First-principles data

At the PBEsol on r2SCAN+rVV10 geometries level, an unsupported 6-cation-layer Hf0.5Zr0.5O2 (001) slab cleaved from the monoclinic P21/c phase (Hf and Zr in alternate planes, 2×1 cell, bare, doped with 1 Ce for Hf per 53 Å² cell, dopants in the middle layers) (remark: not checked against measurements) shows an incorporation energy per Ce dopant from fluorite-structure CeO2, with monoclinic HfO2 as by-product of 0.660 eV per Ce.